HSE06+D3(BJ) predicts that monoclinic C2P2O6S2 in C2/c, no. 15 (P = 6 GPa) has an electron effective mass of 1.04 electron masses.
LDA gives orthorhombic SrPtH4 in Immm, no. 71 ([001]–[100] shear strain: +2.25%) an electron effective mass of 0.25 electron masses.
r2SCAN gives orthorhombic NaSbO3 in Cmcm, no. 63 an electron effective mass of 0.44 electron masses.
PBEsol+U gives cubic spinel ZnGa2O4 an electron effective mass of 0.24 electron masses.